tin germanide SnGe2 (space group No. 63) / r2SCAN / net magnetic moment μ 0.00 Bohr magnetons per atom
NiAl4GeO9 (space group P-1), (001) surface / r²SCAN+U / E_vac − E_VBM 6.36 eV
Ca4Sc7HfZr4AsS23 (space group P1) / r2SCAN / bulk elastic modulus 48 GPa
lithium vanadium molybdenum oxide LiVMoO6 (space group No. 10) / r2SCAN / theoretical density 3.95 g/cm3 / formation energy ΔEcp relative to the most competing phases 21 meV per atom / cohesive energy 5.50 eV/atom
manganese tantalum nitride MnTaN2 (space group No. 63), (114) surface / r²SCAN+rVV10 / vacuum work function 3.75 eV
C11b Al2Fe / HSE06 / calculated band gap 0.00 eV
CaRuAl2 intermetallic (space group No. 63) / r2SCAN / net magnetic moment μ 0.00 Bohr magnetons per atom
lanthanum nickel oxide La3Ni4O12 (space group No. 167), neutral O vacancy defect (VO) / r2SCAN / M_tot(with vacancy) − M_tot(pristine) 2.1 μB
MnAl2O5 (space group C2/c), (10-1) surface / r2SCAN / surface energy σ 1.44 J/m²
yttrium gallium nitride YGaN2 (space group No. 33), (210) surface / r2SCAN / surface energy σ 1.39 J/m²
Sr2BiVO6 (space group Cmc21) / r2SCAN / theoretical density 5.33 g/cm3 / formation energy ΔEcp relative to the most competing phases -1 meV per atom / cohesive energy 5.44 eV/atom
AlLiKRbAs2 (space group No. 64) / HSE06+D3 / calculated band gap 2.26 eV
molybdenum cobalt silicide MoCoSi (space group No. 189) / r2SCAN / max. atomic moment 1.09 μB / saturation magnetization 0.48 T / Fermi-level spin polarization magnitude 15 % / energy advantage of parallel spin alignment over the best alternative arrangement 35 meV per magnetic atom
bismuth sulfide BiS2 (space group No. 12) / r²SCAN+rVV10 / cell volume per atom 24.0 Å^3/atom
chromium cobalt arsenide CrCoAs (space group No. 189) / r2SCAN / cell volume per atom 13.3 Å^3/atom
In3AlS6 (space group I41/amd), Zn on In's site / the study of a defect (r²SCAN, against HSE06's band edges) / defect formation enthalpy at mid-gap EF under the growth conditions most favourable to the defect 1.00 eV